DFT results

Task: estimate the r²SCAN result for BeCdGe2As4 in I-4.
Answer: E_form -0.16 eV/atom

Q: What does r2SCAN+rVV10 give for ordered Mg0.5Hg0.5SnP2 in I-4?
A: The E_form is -0.20 eV/atom.

Experiment gives FeSiO3 (ferrosilite, Pbca) a formation enthalpy of -1195.2 kJ/mol (298.15 K).
Task: estimate the r2SCAN+U result for C2/c FeSiO3 clinopyroxene.
Answer: E_form -2.48 eV/atom

Task: estimate the r²SCAN result for InGaSiF6 in P3m1.
Answer: E_form -2.68 eV/atom

Q: What does r2SCAN+U+rVV10 give for BaCrSn2F8 in P-1?
A: The E_form is -2.95 eV/atom.

As measured, MgCO3 (R-3c) has a formation enthalpy of -1095.8 kJ/mol (298 K).
Task: estimate the r²SCAN result for magnesite (MgCO3) in R-3c.
Answer: E_form -2.21 eV/atom

Task: estimate the r2SCAN+rVV10 result for BaSi2As2 in P42mc.
Answer: E_form -0.66 eV/atom

Measurements on In2O3 (Ia-3) find a formation enthalpy of -1.9294 eV/atom (298 K).
Q: What does r²SCAN give for In2O3 in Pbca?
A: The E_form is -1.82 eV/atom.

Q: What does r²SCAN give for Bi2CuScS5 in Cmc21?
A: The E_form is -0.88 eV/atom.

Q: What does r²SCAN give for NbP2 in C2/m?
A: The E_form is -0.77 eV/atom.

Task: estimate the r2SCAN+U+rVV10 result for CsCoCl3 in P63/mmc.
Answer: E_form -1.62 eV/atom

Task: estimate the r²SCAN result for EuHBr in P4/nmm.
Answer: E_form -1.56 eV/atom